DFT results

SrAu3 (10-10) surface in R-3m, t_film = 12.1 Å | r²SCAN+SOC | near-Fermi-level density of states (DOS, window half-width ≈ 0.2 eV): 0.264 states/eV per atom